DFT results

With r²SCAN, we obtain for rhombohedral Gd4SiS3 (space group R-3m) a volume per atom of 23.0 Å³/atom.
Calculations on monoclinic hafnium triselenide (HfSe3) (space group P21/m) with optB86b-vdW yield a theoretical band gap E_g of 0.00 eV. When it is measured, the optical gap is 1.02 eV (ZrSe3 type, diffuse reflectance spectroscopy).
With r²SCAN, we obtain for Y4Zr3O12 (space group P-1) an electronic contribution to the dielectric constant from r2SCAN of 4.21.
Calculations on Ba2In2O5 (space group Ima2) with strained cells' levels (r²SCAN, without spin-orbit coupling) yield a deformation potential constant for holes of 1.8 eV.
Calculations on monoclinic Zn3MgO4 (space group Cm) with HSE yield an electron Fermi-surface complexity factor calculated with the HSE06 hybrid functional of 1, a HSE06 conduction-band effective mass in the light-mass direction of 0.29 mₑ, a HSE06 electron effective mass along the heaviest direction of 0.29 mₑ, an assured electron Fermi-surface complexity factor N_v*K* at the HSE06 level of 1, an assured electron density-of-states effective mass (HSE06) of 0.28 mₑ and a minimum vertical separation between the two lowest conduction bands near the CBM (HSE06, up to 5 eV) of 4.40 eV.
With HSE, we obtain for tetragonal Ga2CuAgSe4 (space group I-4) a theoretical band gap E_g of 1.31 eV.
With derived from AMSET without the carriers' screening of phonons (r²SCAN's bands fitted to HSE06's, with spin-orbit coupling), and from the phonons' Boltzmann equation (r²SCAN+rVV10), we obtain for rhombohedral BiYSe3 (space group R3m) a ZT_max (p-type, T = 900 K, κ_ph scaled from 300 K) of 0.416.
With r²SCANh, we obtain for orthorhombic TiTb2O5 (remark: without LO-TO splitting) a top zone-centre optical mode of 874 cm-1.
With HSE, we obtain for CaAl2O4 (space group P21) (temperature: 300) a c-axis κ_l at room temperature obtained by solving the BTE at the HSE06 level of 2.29 W m-1 K-1.
With r²SCAN, we obtain for a (3 1 1)-oriented orthorhombic RuNbB surface (space group Pmma) a surface energy of 2.79 J/m².
Calculations on monoclinic ZnTeO4 (space group P21/c) (element: Te) with r²SCAN+rVV10, harmonic yield a one-dimensional root-mean-square displacement of tellurium at 298 K from dispersion-corrected r2SCAN of 0.0522 Å.
Calculations on the (100) surface of G-La2Si2O7 (space group P21/c) with r²SCAN (remark: perhaps lowered by a distortion) yield a surface energy of 0.82 J/m².